Calculated properties

[r2SCAN] Hf₂PdAl₃ (space group #194), neutral Pd on the Al site, supercell size: 36 atoms, reference: pure elements: formation energy E_f = -0.21 eV